{"formula": "GeLa5Si2", "sg": "Fmmm", "case": "neutral Si vacancy defect (VSi), 32-atom cell", "xc": "r2SCAN", "maximum displacement of a host atom from its unrelaxed position [Å]": 0.196}
{"formula": "Al3MoN6Nb2", "sg": "P3m1", "case": "neutral H interstitial (H(i)), 48-atom cell", "xc": "r²SCAN+rVV10", "remark": "doubtful: the cells may differ in a second way, such as a distortion that only some of them made, so their differences needn't come from the stated change", "electronic DOS in a window of about ±0.4 eV centered on the Fermi energy [states/eV per atom]": 0.345}
{"formula": "AgGaSeTe", "sg": "I212121", "case": "Cu substituting for Ag, 12.5% Cu", "xc": "DD-PBE0", "calculated widest gap in the density of states around EF [eV]": 0.987, "calculated ε(lowest unoccupied) − ε(highest occupied) [eV]": 0.987}
{"formula": "Fe2Ni3Pt2", "sg": "C2/m", "xc": "MACE-MPA-0 (machine-learned potential)", "remark": "without LO-TO splitting", "ω_max(Γ) [cm^-1]": 230}
{"formula": "Se5SiY5(010)", "sg": "C2/m", "case": "8.5 Å film", "xc": "PET-MAD-S 1.6 (machine-learned potential)", "surface energy per unit area [J m-2]": 0.56}
{"formula": "AsLaPt(110)", "sg": "I41md", "case": "4.5 Å film", "xc": "HSE06", "remark": "doubtful: it includes the strain energy of another functional's geometry", "surface energy per unit area [J m-2]": 1.03}
{"formula": "Fe4P2Sc", "sg": "P42/mnm", "case": "Pt substituting for Fe (PtFe), 1 in 16", "xc": "HSE06", "remark": "doubtful: it includes the strain energy of another functional's geometry", "ΔE_sub [eV]": -0.64}
{"formula": "CdMg2Se5Zn2", "sg": "R3m", "xc": "HLE16", "mh* (harmonic average over directions) [m0]": 0.708}
{"formula": "AmCl3", "sg": "P63/m", "case": "(0001) surface, 6.2 Å film", "xc": "r2SCAN", "remark": "doubtful: it includes the strain energy of another functional's geometry", "surface energy per unit area [J m-2]": 0.38}
{"formula": "Ca3Sn(10-10)", "sg": "P63/mmc", "case": "12.3 Å film", "xc": "SevenNet-l3i5 (machine-learned potential)", "surface energy per unit area [J m-2]": 0.36}
{"formula": "HfSeTe", "case": "neutral Se vacancy defect (VSe) (site 2 of 3) in a sheet, 27-atom cell", "xc": "r2SCAN", "height difference Δz between the highest and lowest atoms [Å]": 3.826, "average outward movement of the atoms coordinating the defect site [Å]": 0.363, "maximum displacement of a host atom from its unrelaxed position [Å]": 0.376}
{"formula": "AuBa6Pd2Rh", "sg": "R3", "case": "neutral N interstitial (N(i)), 30-atom cell", "xc": "r2SCAN", "electronic DOS in a window of about ±0.4 eV centered on the Fermi energy [states/eV per atom]": 0.550}